When MgIn2 [No. 15] is calculated with r2SCAN+D3(BJ), the density of states N(E) averaged over approximately EF ± 0.4 eV is 0.376 states/eV per atom.